[DFT-LDA] hafnium molybdenum selenide HfMoSe4 (P-3m1), (0001)-plane biaxial strain: +1.5%: density of states within about 0.4 eV of the Fermi level = 0.196 states/eV per atom